{"compound": "amorphous InGaZnO₄ quenched at 270 K/ps", "system": "O atom (bonded to 2 Ga and 1 Zn; 2.54 Å from the defect) at interstitial H (charge -1; as a hydroxyl; nearest metals Zn at 2.5 Å, In at 2.7 Å, Ga at 2.9 Å, In at 3.0 Å and In at 3.0 Å)", "method": "r2SCAN", "remark": "such values missed their lab check; a learned potential made the glass; it may ionize in a larger cell; metals trap two of the electrons, and in HSE06 such forms are almost never as stable as charge +1", "C_Q(¹⁷O) [MHz]": 5.30, "electric field gradient asymmetry parameter": 0.34}